tetragonal HfZrPd6 (space group #123) by PET-OMat-S (machine-learned potential) => modulus of rigidity (Hill average) 75.57 GPa, VRH Young's modulus 197.4 GPa, elastic stiffness c11 243.2 GPa, elastic stiffness c12 133.0 GPa, elastic stiffness c13 133.0 GPa, elastic stiffness c33 242.6 GPa
wurtzite HgS by Stillinger-Weber (force field) => modulus of rigidity (Hill average) 24.23 GPa, VRH Young's modulus 65.04 GPa, elastic stiffness c11 102.8 GPa, elastic stiffness c12 54.02 GPa, elastic stiffness c13 49.01 GPa, elastic stiffness c33 107.7 GPa